Simulation summary

SrPbU2O8 in R-3m by r²SCAN+rVV10 => magnetic moment per atom 0.0 μ_B/atom
ISb2Te4Tl3 in R-3m, No. 166 by r²SCAN+rVV10 => magnetic moment per atom 0.0 μ_B/atom
BaLaNiO4 in I4mm, No. 107 by r²SCAN+U (remark: the magnetic order is undecided) => magnetic moment per atom 0.1 μ_B/atom
BPdRh2Sc in Pmma, No. 51 by r2SCAN meta-GGA => magnetic moment per atom 0.0 μ_B/atom
LiMgMn2O4 in C2/c, No. 15 by PBE+U => magnetic moment per atom 0.0 μ_B/atom
GeLuMn in P4/nmm, No. 129 by r2SCAN meta-GGA => magnetic moment per atom 0.0 μ_B/atom
monazite CrLaO4 by r2SCAN meta-GGA => magnetic moment per atom 0.2 μ_B/atom
BiNaO6V2 in P4mm, No. 99 by r²SCAN+rVV10 => magnetic moment per atom 0.0 μ_B/atom
BeNa4P2 in R-3m, No. 166 by r2SCAN meta-GGA => magnetic moment per atom 0.0 μ_B/atom
MnO6V2 in C2/m, No. 12 by DFT (PBE) => magnetic moment per atom 0.0 μ_B/atom
Co2Fe2Li3O8 in C2/m, No. 12 by r2SCAN meta-GGA => magnetic moment per atom 0.2 μ_B/atom
Rb2TlInF6 in Fm-3m by HSE06 hybrid DFT => magnetic moment per atom 0.0 μ_B/atom
Ge3MgO6 in R-3, No. 148 by r2SCAN meta-GGA => magnetic moment per atom 0.0 μ_B/atom
H6I2N2Ni in C2/m, No. 12 by r²SCAN+rVV10 => magnetic moment per atom 0.0 μ_B/atom
AlF5Mn in Cmcm, No. 63 by r2SCAN meta-GGA => magnetic moment per atom 0.0 μ_B/atom
Fr2GeH6 in R3m, No. 160 by r2SCAN meta-GGA => magnetic moment per atom 0.0 μ_B/atom